First-principles data

With r²SCAN, we obtain for GaIr₂Co₂Mn₂Si (No. 115) a log moment slope with log volume of 0.54 and a hydrostatic bulk modulus of 221 GPa.
With r²SCAN, we obtain for CoPt2Zn (P4/mmm) a theoretical band gap of 0.00 eV.
With r²SCAN, we obtain for BiGaMg₁₄ (No. 187) an electrons per atom (filled shells, Bi 6p) of 4.6 and a band centre from the Fermi level (filled shells, Bi 6p) of -3.43 eV.
With r²SCAN, we obtain for In₅Ir₂Ti₄ (No. 10) a states at Fermi level with spin-orbit coupling of 0.36 per eV per atom.
Calculations on Ca4YSe5 (I4/mmm) with r2SCAN+rVV10 (remark: metallic, and in good metals electrons carry most of the heat) yield a bulk over shear modulus of 1.49, a longitudinal sound speed of 5.17 km/s, a transverse sound speed of 3.08 km/s, a mean sound speed of 3.41 km/s, a Debye temperature of 346 K and a minimum lattice thermal conductivity of 0.73 W/(m K).
Calculations on RuFeBaO₆ (No. 149) with r2SCAN+U yield a volume of 14.6 Å³ per atom.
Calculations on BiPd2F11 (I4/mcm) with r²SCAN yield an energy of formation of -1.71 eV per atom.
Calculations on OsLi₂O₅ (No. 9) with r²SCAN yield a theoretical least direct gap of 1.94 eV and a theoretical band gap with spin-orbit coupling of 1.78 eV.
Calculations on BiPt₉Y₂ (No. 123) with r²SCAN yield a bulk modulus of 186 GPa.
Calculations on Mn₂Lu (No. 63) with r²SCAN yield a resistivity times mean free path along worst axis of 34.6 ×10⁻¹⁶ Ω m² and a spin polarisation of current of 47 %.
With r²SCAN, we obtain for Ga₆InMg₁₂ (No. 148) a unscreened plasma energy of free electrons of 5.26 eV, a least unscreened plasma energy over polarisations of 5.20 eV, a lowest plasmon of 12.42 eV, a plasmonic quality −ε1/ε2 at 633 nm of 1.5, a sunlight absorbed by an opaque piece of 16 % and a daylight through a 10 nm film of 14 %.
With r²SCAN, we obtain for VTi₃Se₆ (No. 148) an elastic constant (C15) of 4.3 GPa.
With r²SCAN, we obtain for MoRb₂O₂F₄ (No. 40) an energy of formation of -2.79 eV per atom.
With r²SCAN, we obtain for Pd₆BAs₂ (No. 14) a states at the Fermi level per eV per atom of its element (Pd 4d) of 0.27, a states at the Fermi level per eV per atom of its element (B 2p) of 0.19, a states at the Fermi level per eV per atom of its element (As 4s) of 0.11 and a states at the Fermi level per eV per atom of its element (As 4p) of 0.46.
With r²SCAN, we obtain for Zn₁₄AuAg (No. 38) an interband ε2 (3 eV) of 8.3 and an interband ε2 (5 eV) of 2.1.
With r²SCAN, we obtain for Ca₂SrSbO₆ (No. 1) a largest spin moment within a sphere of 0.46 μB.
With r2SCAN+rVV10, we obtain for C₁₃H₁₇NO₃ (No. 2) an elastic constant (C44) of 6.3 GPa, an elastic constant (C55) of 10.0 GPa, an elastic constant (C66) of 6.7 GPa, an elastic constant (C14) of 3.1 GPa, an elastic constant (C15) of 3.8 GPa and an elastic constant (C16) of 2.6 GPa.
Calculations on V₄ScSi₃ (No. 38) with r²SCAN yield an energy of formation of -0.61 eV per atom.
Calculations on Pt₄Pd₅Sc₄ (No. 87) with r²SCAN yield an energy of formation of -0.97 eV per atom.
With r²SCAN, we obtain for the 119Sn nuclear gamma resonance (NGR) spectrum of Sn₅Cr₃Li₄O₁₆ (No. 8) a mean isomer shift against CaSnO3 or SnO2 of 0.53 mm/s.
With r²SCAN, we obtain for AgHgPS4 (Pc) a mean Bader basin volume (Ag) of 21.5 Å³, a mean Bader basin volume (Hg) of 23.6 Å³, a mean Bader basin volume (P) of 10.6 Å³ and a mean Bader basin volume (S) of 25.2 Å³.
With r2SCAN+U, we obtain for VEuLiF₆ (No. 15) a nearest neighbours (V–F) of 1.98 Å, a nearest neighbours (Li–F) of 2.01 Å and a nearest neighbours (Eu–F) of 2.36 Å.
With r²SCAN, we obtain for Rh₅Sc₂B₂As (No. 127) an electrons per atom (filled shells, As 4s) of 1.6, a band centre from the Fermi level (filled shells, As 4s) of -12.41 eV, an electrons per atom (filled shells, As 4p) of 3.5 and a band centre from the Fermi level (filled shells, As 4p) of -5.06 eV.
With r²SCAN, we obtain for FeCo2AlC (P4/mmm) a resistivity times mean free path along worst axis of 33.7 ×10⁻¹⁶ Ω m².